When Hf substituting for Ti in MoSi2-type Ti2Pd (space group I4/mmm) (1 in 18) is calculated with SOGGA (remark: doubtful: it includes the strain energy of another functional's geometry), the substitution energy E_sub is 0.07 eV. We ran HSE06 on an Ag-on-Bi substitution (AgBi) (site 1 of 2) in monoclinic BaBiO3 (space group C2/m) (sublattice concentration 1/6) (remark: doubtful: it includes the strain energy of another functional's geometry) and found that its substitution energy E_sub is 3.13 eV. When an I-on-Br substitution (IBr) in bromargyrite (AgBr) (sublattice concentration 1/16) is calculated with r2SCAN+D3(BJ)-ATM, the substitution energy E_sub is 0.30 eV. We ran vdW-DF2 on a Ga-on-Ge substitution (GaGe) in Y3Al4Ge2 (space group P31m) (sublattice concentration 1/6) (remark: doubtful: it includes the strain energy of another functional's geometry) and found that its substitution energy E_sub is 0.08 eV. When a Zr-on-Ti substitution (ZrTi) in Pb2TiNbO6 (space group P4/mmm) (sublattice concentration 1/4) is calculated with r2SCAN+SOC (remark: doubtful: it includes the strain energy of another functional's geometry), the substitution energy E_sub is -0.38 eV. We ran LDA on Ga substituting for Si in CoPdSi (space group P4/nmm) (1 in 8) (remark: doubtful: it includes the strain energy of another functional's geometry) and found that its substitution energy E_sub is 1.57 eV. When Sb substituting for S in beta-GaS (space group P63/mmc) (1 in 16) is calculated with r2SCAN+D3(BJ), the substitution energy E_sub is 3.00 eV. When a Si-on-As substitution (SiAs) (site 3 of 3) in ScAs3S6 (space group P21/m) (sublattice concentration 1/12) is calculated with r2SCAN+D3(BJ)-ATM, the substitution energy E_sub is -0.21 eV. When an In-on-Sn substitution (InSn) in AuCu4Sn (space group F-43m) (sublattice concentration 1/4) is calculated with HSE06 (remark: doubtful), the substitution energy E_sub is -0.30 eV. We ran optPBE-vdW on Ni substituting for Al in ScAl2Si (space group P4/mmm) (1 in 16) (remark: doubtful: it includes the strain energy of another functional's geometry) and found that its substitution energy E_sub is -0.65 eV. We ran r2SCAN+SOC on Sn substituting for Si (5-fold site) in Sr2Au4ZnSi3 (space group C222) (1 in 9) (remark: doubtful: it includes the strain energy of another functional's geometry) and found that its substitution energy E_sub is -0.16 eV. When a Ni-on-Co substitution (NiCo) (site 2 of 4) in Mn3Co7Pt2 (space group Pm) (sublattice concentration 1/14) is calculated with PBEsol (remark: doubtful), the substitution energy E_sub is -0.11 eV. We ran SCAN on a Mg-on-Al substitution (MgAl) (site 2 of 4) in kyanite (Al2SiO5) (sublattice concentration 1/8) (remark: doubtful: it includes the strain energy of another functional's geometry) and found that its substitution energy E_sub is 3.71 eV. We ran SevenNet-0 (machine-learned potential) on an Au-on-Ga substitution (AuGa) in chalcopyrite CuGaTe2 (sublattice concentration 1/8) and found that its substitution energy E_sub is 0.66 eV. We ran r2SCAN on a C-on-B substitution (CB) in Ta2Co6B (space group Fm-3m) (sublattice concentration 1/4) and found that its substitution energy E_sub is 0.73 eV. When a Co-on-Al substitution (CoAl) (next to 3 C) in Al6C3N2 (space group R-3m) (sublattice concentration 1/18) is calculated with PBEsol, the substitution energy E_sub is 2.60 eV. We ran PET-OMat-S (machine-learned potential) on a Te-on-B substitution (TeB) in zinc-blende BP (space group F-43m) (sublattice concentration 1/27) and found that its substitution energy E_sub is 6.83 eV. We ran MS1 on an As-on-S substitution (AsS) in LaSAt (space group R-3m) (sublattice concentration 1/8) (remark: doubtful: it includes the strain energy of another functional's geometry) and found that its substitution energy E_sub is 3.19 eV. We ran vdW-DF-cx on a Sr-on-La substitution (SrLa) in Ca2Mg3La (space group P4/mmm) (sublattice concentration 1/4) and found that its substitution energy E_sub is 0.01 eV. We ran SCAN on an As-on-Al substitution (AsAl) in Nb3Al2C (space group P4132) (sublattice concentration 1/8) (remark: doubtful: it includes the strain energy of another functional's geometry) and found that its substitution energy E_sub is 0.65 eV. When Ta at a substitutional site (TaFe) in epsilon-Fe (sublattice concentration 1/36) is calculated with r2SCAN (remark: doubtful: the cells may be in different spin or electronic states, so their differences needn't come from the stated change), the substitution energy E_sub is -16.62 eV. When a Br-on-Se substitution (BrSe) (site 2 of 2) in NbSe2 (space group P63/mmc) (sublattice concentration 1/32) is calculated with LDA (remark: doubtful: it includes the strain energy of another functional's geometry), the substitution energy E_sub is -0.97 eV. When a Hg-on-In substitution (HgIn) (4-fold site) in ordered In1.5Al0.5Se3 (space group Cm) (sublattice concentration 1/12) is calculated with PBEsol+D3(BJ) (remark: doubtful: it includes the strain energy of another functional's geometry), the substitution energy E_sub is 1.66 eV. We ran vdW-DF2 on a Mn-on-Co substitution (MnCo) (next to 4 Co and 8 Ni) in WCo3Ni4 (space group I4/mmm) (sublattice concentration 1/12) (remark: doubtful: it includes the strain energy of another functional's geometry) and found that its substitution energy E_sub is -0.41 eV. When a Cu-on-Co substitution (CuCo) in TaCo3 (space group P63/mmc) (sublattice concentration 1/18) is calculated with LDA (remark: doubtful: it includes the strain energy of another functional's geometry), the substitution energy E_sub is 0.53 eV. We ran PBEsol on a Te-on-Br substitution (TeBr) in SrCoO2Br (space group Cmcm) (sublattice concentration 1/6) and found that its substitution energy E_sub is 2.45 eV. When a Nb-on-Ta substitution (NbTa) in TiTaIr2 (space group P4/mmm) (sublattice concentration 1/8) is calculated with rMS-RPBEl (remark: doubtful: it includes the strain energy of another functional's geometry), the substitution energy E_sub is 0.01 eV. When Si substituting for Ge (site 1 of 3) in SrGe2O5 (space group P-1) (1 in 8) is calculated with MACE-MPA-0 (machine-learned potential), the substitution energy E_sub is -2.96 eV. When a Pb-on-Bi substitution (PbBi) in Pd2AuBi (space group Fm-3m) (sublattice concentration 1/8) is calculated with r2SCAN (remark: doubtful), the substitution energy E_sub is -0.32 eV. We ran LDA on Pb at a substitutional site (PbAl) (site 1 of 4) in Al (space group P31m) (sublattice concentration 1/54) (remark: doubtful: it includes the strain energy of another functional's geometry) and found that its substitution energy E_sub is 1.49 eV. When a Bi-on-Sn substitution (BiSn) in HfTaSnSe6 (space group P3m1) (sublattice concentration 1/4) is calculated with r2SCAN+D3(BJ), the substitution energy E_sub is 1.19 eV. We ran PBEsol on a B-on-C substitution (BC) (site 1 of 3) in Ge2Si3C3 (space group Pm) (sublattice concentration 1/12) and found that its substitution energy E_sub is -0.67 eV.